According to scalar-relativistic CCSD(T), a neutral Rh atom interacting with a neutral Pd atom in vacuum (unrestricted formalism, lowest electronic state obtained) (remark: unlike r2SCAN's) has a net number of unpaired spins (0.7 Å apart) of 3, a net number of unpaired spins (0.8 Å apart) of 3 and a net number of unpaired spins (1.6 Å apart) of 1.
At the scalar-relativistic Hartree-Fock level, a neutral Re atom interacting with a neutral Bi atom in vacuum (unrestricted formalism, lowest electronic state obtained) (remark: unlike r2SCAN's) shows a net number of unpaired spins (2.2 Å apart) of 4 and a net number of unpaired spins (2.4 Å apart) of 4.
At the scalar-relativistic Hartree-Fock level, a neutral N atom interacting with a neutral Pt atom in vacuum (unrestricted formalism, lowest electronic state obtained) (remark: unlike r2SCAN's) shows a net number of unpaired spins (1.5 Å apart) of 3.
According to scalar-relativistic CCSD(T), an isolated pair of neutral Mg and Ba atoms (lowest electronic state found, spin-unrestricted) (remark: less sure, as one determinant describes the pair poorly; unlike r2SCAN's) has a net number of unpaired spins (3.25 Å apart) of 0.00.
At the scalar-relativistic CCSD(T) level, a neutral Ca atom interacting with a neutral Xe atom in vacuum (unrestricted formalism, lowest electronic state obtained) (remark: unlike r2SCAN's) shows a net number of unpaired spins (1.2 Å apart) of 2 and a net number of unpaired spins (1.3 Å apart) of 2.
According to scalar-relativistic ωB97M-V, a neutral Be atom interacting with a neutral K atom in vacuum (unrestricted formalism, lowest electronic state obtained) (remark: unlike r2SCAN's) has a net number of unpaired spins (1.6 Å apart) of 1.
According to scalar-relativistic r2SCAN, a neutral O atom interacting with a neutral Au atom in vacuum (unrestricted formalism, lowest electronic state obtained) has a net number of unpaired spins (0.5 Å apart) of 1, a net number of unpaired spins (0.6 Å apart) of 1, a net number of unpaired spins (0.7 Å apart) of 1, a net number of unpaired spins (0.8 Å apart) of 1, a net number of unpaired spins (0.9 Å apart) of 1 and a net number of unpaired spins (1 Å apart) of 1.
According to scalar-relativistic r2SCAN, an isolated pair of neutral Co and I atoms (lowest electronic state found, spin-unrestricted) (remark: spin-contaminated, so the true ground state's may differ) has a net number of unpaired spins (0.35 Å apart) of 0.00.
According to scalar-relativistic r2SCAN, a neutral Si atom interacting with a neutral Rb atom in vacuum (unrestricted formalism, lowest electronic state obtained) has a net number of unpaired spins (0.5 Å apart) of 3, a net number of unpaired spins (0.6 Å apart) of 5, a net number of unpaired spins (0.7 Å apart) of 3, a net number of unpaired spins (0.8 Å apart) of 3, a net number of unpaired spins (0.9 Å apart) of 3 and a net number of unpaired spins (1 Å apart) of 3.
According to scalar-relativistic Hartree-Fock, an isolated pair of neutral Ta and Ir atoms (lowest electronic state found, spin-unrestricted) (remark: unlike r2SCAN's) has a net number of unpaired spins (0.45 Å apart) of 0.00, a net number of unpaired spins (0.8 Å apart) of 4, a net number of unpaired spins (0.9 Å apart) of 4, a net number of unpaired spins (1 Å apart) of 4, a net number of unpaired spins (1.1 Å apart) of 4 and a net number of unpaired spins (1.2 Å apart) of 4.
According to scalar-relativistic r2SCAN, a neutral Ga atom interacting with a neutral Pd atom in vacuum (unrestricted formalism, lowest electronic state obtained) has a net number of unpaired spins (1.3 Å apart) of 1, a net number of unpaired spins (1.4 Å apart) of 1, a net number of unpaired spins (1.5 Å apart) of 1, a net number of unpaired spins (1.6 Å apart) of 1, a net number of unpaired spins (1.8 Å apart) of 1 and a net number of unpaired spins (2 Å apart) of 1.
At the scalar-relativistic LDA level, a neutral V atom interacting with a neutral Rh atom in vacuum (unrestricted formalism, lowest electronic state obtained) (remark: unlike r2SCAN's) shows a net number of unpaired spins (0.6 Å apart) of 2.
According to scalar-relativistic r2SCAN, a neutral F atom interacting with a neutral Zr atom in vacuum (unrestricted formalism, lowest electronic state obtained) has a net number of unpaired spins (1.6 Å apart) of 3.
According to scalar-relativistic r2SCAN, an isolated pair of neutral Cl and Ba atoms (lowest electronic state found, spin-unrestricted) has a net number of unpaired spins (1.4 Å apart) of 1, a net number of unpaired spins (1.5 Å apart) of 1, a net number of unpaired spins (1.6 Å apart) of 1, a net number of unpaired spins (1.8 Å apart) of 1, a net number of unpaired spins (2 Å apart) of 1 and a net number of unpaired spins (2.2 Å apart) of 1.
According to scalar-relativistic r2SCAN, a neutral C atom interacting with a neutral Sb atom in vacuum (unrestricted formalism, lowest electronic state obtained) has a net number of unpaired spins (0.5 Å apart) of 1, a net number of unpaired spins (0.6 Å apart) of 1, a net number of unpaired spins (0.7 Å apart) of 1, a net number of unpaired spins (0.8 Å apart) of 1, a net number of unpaired spins (0.9 Å apart) of 1 and a net number of unpaired spins (1 Å apart) of 1.
According to scalar-relativistic r2SCAN, an isolated pair of neutral Ir and Pb atoms (lowest electronic state found, spin-unrestricted) has a net number of unpaired spins (1.8 Å apart) of 1, a net number of unpaired spins (2 Å apart) of 1, a net number of unpaired spins (2.2 Å apart) of 1 and a net number of unpaired spins (2.4 Å apart) of 1.
At the scalar-relativistic r2SCAN level, a neutral In atom interacting with a neutral Tl atom in vacuum (unrestricted formalism, lowest electronic state obtained) shows a net number of unpaired spins (0.9 Å apart) of 0.00, a net number of unpaired spins (1 Å apart) of 0.00, a net number of unpaired spins (1.1 Å apart) of 0.00, a net number of unpaired spins (1.2 Å apart) of 2, a net number of unpaired spins (1.3 Å apart) of 2 and a net number of unpaired spins (1.4 Å apart) of 2.
According to scalar-relativistic Hartree-Fock, a neutral Co atom interacting with a neutral Zn atom in vacuum (unrestricted formalism, lowest electronic state obtained) (remark: unlike r2SCAN's) has a net number of unpaired spins (0.8 Å apart) of 5, a net number of unpaired spins (1 Å apart) of 3, a net number of unpaired spins (1.2 Å apart) of 3, a net number of unpaired spins (1.3 Å apart) of 3 and a net number of unpaired spins (2 Å apart) of 5.
At the scalar-relativistic ωB97M-V level, a neutral Nb atom interacting with a neutral Xe atom in vacuum (unrestricted formalism, lowest electronic state obtained) (remark: unlike r2SCAN's) shows a net number of unpaired spins (0.6 Å apart) of 1, a net number of unpaired spins (1.2 Å apart) of 3, a net number of unpaired spins (1.3 Å apart) of 1, a net number of unpaired spins (1.4 Å apart) of 1, a net number of unpaired spins (1.5 Å apart) of 3 and a net number of unpaired spins (1.6 Å apart) of 3.
At the scalar-relativistic r2SCAN level, a neutral He atom interacting with a neutral Xe atom in vacuum (unrestricted formalism, lowest electronic state obtained) shows a net number of unpaired spins (0.125 Å apart) of 2, a net number of unpaired spins (0.15 Å apart) of 2, a net number of unpaired spins (0.25 Å apart) of 0.00, a net number of unpaired spins (0.3 Å apart) of 0.00, a net number of unpaired spins (0.35 Å apart) of 0.00 and a net number of unpaired spins (0.6 Å apart) of 0.00.
According to scalar-relativistic MP2, an isolated pair of neutral Pd and Pb atoms (lowest electronic state found, spin-unrestricted) (remark: unlike r2SCAN's) has a net number of unpaired spins (1.5 Å apart) of 0.00 and a net number of unpaired spins (1.6 Å apart) of 0.00.
At the scalar-relativistic CCSD(T) level, a neutral Ru atom interacting with a neutral In atom in vacuum (unrestricted formalism, lowest electronic state obtained) (remark: unlike r2SCAN's) shows a net number of unpaired spins (1.8 Å apart) of 1.
According to scalar-relativistic CCSD(T), a neutral Lu atom interacting with a neutral Pt atom in vacuum (unrestricted formalism, lowest electronic state obtained) (remark: unlike r2SCAN's) has a net number of unpaired spins (0.9 Å apart) of 1.
At the scalar-relativistic r2SCAN level, a neutral Y atom interacting with a neutral Bi atom in vacuum (unrestricted formalism, lowest electronic state obtained) shows a net number of unpaired spins (1.4 Å apart) of 2, a net number of unpaired spins (1.5 Å apart) of 2, a net number of unpaired spins (1.6 Å apart) of 2, a net number of unpaired spins (2.2 Å apart) of 0.00, a net number of unpaired spins (2.4 Å apart) of 0.00 and a net number of unpaired spins (2.6 Å apart) of 0.00.